Formula & Space group & Case & Method & Change in volume [%] \\
\hline
tetragonal TaO₂F & P4₂/mmc & under 1.5 GPa pressure & PBE & -0.807 \\
Sc2AlP3 & P-6m2 & at 10 GPa & r2SCAN & -8.126 \\
Zn2SSe & P3m1 & at 3 GPa & PBE & -4.283 \\
rhombohedral Zr₂GeSiO₈ & R3m & under 3 GPa pressure & PBE & -2.891 \\
CuPt-type GaAs₀.₅Sb₀.₅ & - & under 6 GPa pressure & PBE & -8.799 \\
trigonal WTiC & P3m1 & under 2.5 GPa pressure & PBEsol & -0.948 \\
tetragonal NbYO₄ & P4̄m2 & under 6 GPa pressure & PBEsol & -3.085 \\
tetragonal Sb₂S₂Te & I4/mmm & under 6 GPa pressure & r2SCAN & -8.953 \\
SnMoS3Se & P3m1 & at 1.5 GPa & rVV10 & -3.608 \\
tetragonal GaSb & I4̄m2 & under 1.5 GPa pressure & r2SCAN & -2.315 \\
tetragonal Ti₂BiLaO₆ & P4/mmm & under 4 GPa pressure & PBEsol & -2.010 \\
rhombohedral Zr₃SrO₆ & R32 & under 15 GPa pressure & PBEsol & -7.985 \\
ScNiO3 & P4mm & at 1.5 GPa & PBEsol & -1.148 \\
TaSiC2 & P63mc & at 9 GPa & PBE & -4.095 \\
trigonal ordered Sn₀.₂₅Si₀.₇₅ & P3m1 & under 1.5 GPa pressure & r2SCAN & -1.920 \\
1T-TiSe2 & P-3m1 & at 1.5 GPa & PBE+D3(BJ) & -3.084 \\
tetragonal Sn₂CGe & P4̄m2 & under 6 GPa pressure & PBEsol & -6.313 \\
trigonal HfSSe & P3̄m1 & under 8 GPa pressure & PBE+D3(BJ) & -13.19 \\
trigonal TaWSe₂Te₂ & P3m1 & under 2 GPa pressure & rev-vdW-DF2 & -4.184 \\
hexagonal Ga₂CuAuO₄ & P6̄m2 & under 6 GPa pressure & PBEsol & -3.321 \\
trigonal Sn₃La₂SrO₉ & P3̄m1 & under 10 GPa pressure & PBEsol & -7.876 \\
trigonal Al₂GaBN₄ & P3m1 & under 3 GPa pressure & PBEsol & -1.332 \\
Ge5Si & P3m1 & at 0.5 GPa & PBEsol & -0.669 \\
rhombohedral Sb & R3̄m & under 8 GPa pressure & PBE & -14.34 \\